Calculations on NpTiI6 (P-31m) with HSE06 yield a computed min. direct gap of 2.22 eV.

With HSE06, we obtain for Ba(OH)I·4H2O (P-1) a computed min. direct gap of 4.82 eV, a bandgap calculated with spin–orbit coupling (SOC) of 4.64 eV and a computed min. direct gap (incl. SOC) of 4.64 eV.

With HSE06, we obtain for BiBO3 (Pna21) a computed min. direct gap of 4.88 eV, a bandgap calculated with spin–orbit coupling (SOC) of 3.81 eV and a computed min. direct gap (incl. SOC) of 3.85 eV.

With r2SCAN+U+rVV10, we obtain for V(OH)Cl (R3m) a computed min. direct gap of 3.23 eV.

With r2SCAN+U, we obtain for Cu3B2P2O9(HPO4)(OH)2 (Cc) a computed min. direct gap of 2.12 eV.

In experiments on Mg3As2 (cubic, Ia-3), the band gap is 2.6 eV. Calculations on Mg3As2 (P42/nmc) with HSE06 yield a computed min. direct gap of 1.91 eV and a bandgap calculated with spin–orbit coupling (SOC) of 1.82 eV.

With HSE06, we obtain for CaCu3Ga2Ru2O12 (C2/m) a computed min. direct gap of 1.23 eV.

With HSE06, we obtain for LuBiO3 (Pnma) a computed min. direct gap of 3.96 eV, a bandgap calculated with spin–orbit coupling (SOC) of 3.53 eV and a computed min. direct gap (incl. SOC) of 3.53 eV.

With HSE06, we obtain for Li2FeO2 (C2/m) a computed min. direct gap of 3.38 eV.

Calculations on Na2BaUF8 (P1) with HSE06 yield a computed min. direct gap of 3.51 eV.

With HSE06, we obtain for FeInCr2O8 (C2/m) a computed min. direct gap of 1.09 eV.

Calculations on K2W2O7 (P21/c) with HSE06 yield a computed min. direct gap of 4.45 eV, a bandgap calculated with spin–orbit coupling (SOC) of 3.80 eV and a computed min. direct gap (incl. SOC) of 4.42 eV.